| Crystal | Space group | Case | Theory | Remark | Calculated band-gap energy [eV] | observed |
|---|---|---|---|---|---|---|
| tetragonal PtRh₂ScB | P4/mmm | - | r2SCAN | - | 0.00 | - |
| tetragonal Zn₂SrP | I4̄m2 | - | HSE06 | - | 0.00 | - |
| Mg3ZnO4 | P-6m2 | +1.5% biaxial strain in the (0001) plane, other dimensions held | DSH | - | 5.61 | - |
| t-Se | - | -0.8% biaxial strain in the (11-20) plane | PBEsol+D3 | doubtful: it relaxed to a cell whose proportions differ from the given one's by over 8% | 0.28 | unstrained Se (P3121): band gap = 1.8 eV (0 K) |
| rhombohedral AgLi₃Cl₄ | R3m | - | PBEsol | - | 2.63 | - |
| orthorhombic ordered BaHf₀.₅Ti₀.₅RhP₂ | C222 | - | HSE06 | - | 0.00 | - |
| HgZnTe2 | P-4m2 | -3% biaxial strain in the (001) plane | HSE06 | - | 0.89 | - |
| Ga3Al2P2Sb3 | R3m | - | HSE06 | - | 0.88 | - |
| tetragonal InCuMg₂Se₄ | I4̄2m | on the lattice of Mg2CuGaSe4 | DSH | - | 2.75 | - |
| monoclinic PdP₂ | C2/c | - | LDA | - | 0.27 | band gap = 0.65 eV |
| 6H-SiC | P63mc | at 2.5 GPa | DD-RSH-CAM | - | 3.14 | SiC (6H, P63mc) at ambient pressure: band gap = 3.02 eV (indirect) |
| tetragonal Ga₂ZrMg | P4/mmm | - | HSE06 | - | 0.00 | - |
| trigonal ordered GeSSe₀.₅Te₀.₅ | P3m1 | - | LDA | - | 0.00 | - |
| monoclinic ordered In₀.₆Ga₀.₂Al₀.₂Sb | Cm | at 4 GPa | GLLB-SC | - | 0.88 | - |
| cubic Zn₂CuPd | Fm3̄m | on the lattice of PdCuAl2 | HSE06 | - | 0.00 | - |
| GeSi4 | R-3m | - | HSE06 | - | 1.08 | Si0.8Ge0.2 (alloy, amorphous): optical gap = 1.62 eV (film, hydrogenated (a-Si1-xGex:H), glow discharge) |
| monoclinic ordered Ge₀.₆₂₅Si₀.₃₇₅ | Cm | +2% biaxial strain in the (010) plane, other dimensions held | HSE06 | - | 0.91 | - |
| In3GaN4 | P3m1 | - | B1WC | - | 0.88 | - |
| cubic GaCuPdMg | F4̄3m | - | HSE12s | - | 0.00 | - |
| PbCu2O3 | Cmmm | on the lattice of BaCu2O3 | HSE12 | - | 0.00 | - |
| CoCu5 | P4/mmm | on the lattice of CoPt5 | HSE06 | - | 0.00 | - |
| orthorhombic RuZr₂Si₂ | Immm | - | HSE06 | - | 0.00 | - |
| trigonal SnCa₂Se₃ | P3̄m1 | - | PBEsol | - | 1.19 | - |
| rhombohedral HfSi₃C₄ | R3m | - | HSE06 | - | 1.95 | - |
| monoclinic ScInCu₂O₄ | P2/m | on the lattice of Cu2InAlO4 | PBEsol | - | 1.67 | - |
| MgGeAs2 | Pna21 | - | HSE06 | - | 1.59 | - |
| orthorhombic Cu₃SrO₄ | Cmmm | -0.5% uniaxial strain along [010] | HSE06 | doubtful | 2.66 | - |
| monoclinic ordered CaTiSn₀.₅Si₀.₅O₅ | C2 | +0.75% biaxial strain in the (010) plane | r2SCAN | - | 3.11 | - |
| trigonal AlIn₂N₂As | P3m1 | - | TASK | - | 0.00 | - |
| tetragonal GaYNa₂S₄ | I4̄ | - | PBEsol | doubtful: it relaxed to a cell whose proportions differ from the given one's by over 8% | 2.83 | - |
| cubic AlIn₂AgF₆ | Fm3̄m | - | DD-RSH-CAM | - | 5.05 | - |
| trigonal AlGaScN₃ | P3m1 | -1.5% biaxial strain in the (0001) plane | r2SCAN | - | 1.71 | - |